DFT results

HSE gives aluminum on the tin site (Al_{Sn}) (site 3 of 7) in Sn7Ge3Si4 [Cm] (1 of 21 replaced) a density of states within about 0.4 eV of the Fermi level of 0.085 states/eV per atom.
HISS gives Zr substituting for W (site 1 of 3) in TaNbW4Mo2 [P-4m2] (12.5% Zr) a density of states within about 0.4 eV of the Fermi level of 0.475 states/eV per atom.
rVV10 predicts that ZrPtSe2Te2 [P3m1] has a density of states within about 0.4 eV of the Fermi level of 0.384 states/eV per atom.
r²SCAN predicts that a neutral interstitial oxygen atom (O_{i}) in Cr2Ir [Fd-3m] (supercell size: 24 atoms) has a density of states within about 0.4 eV of the Fermi level of 0.699 states/eV per atom.
GGA-PBEsol gives silver on the hafnium site (Ag_{Hf}) (8-fold site) in Hf5Ge3 [P6_3/mcm] (1 of 20 replaced) a density of states within about 0.4 eV of the Fermi level of 0.534 states/eV per atom.
PBEsol+U predicts that indium on the silver site (In_{Ag}) in DyAgCu4 [F-43m] (1 of 4 replaced) (remark: doubtful: the cells may be in different spin or electronic states, so their differences needn't come from the stated change) has a density of states within about 0.4 eV of the Fermi level of 0.451 states/eV per atom, a spin polarisation near the Fermi level of -1.06 %, a net spin moment of the cell of 20.68 μB and a largest spin moment on one atom of 4.995 μB.
rev-vdW-DF2 gives hafnium on the tantalum site (Hf_{Ta}) (next to 4 Nb and 4 Ta) in ordered Ta0.6Nb0.4 [I4/mmm] (1 of 15 replaced) a density of states within about 0.4 eV of the Fermi level of 1.402 states/eV per atom.
HSE gives LaRhAsO [P4/nmm] a density of states within about 0.4 eV of the Fermi level of 0.384 states/eV per atom.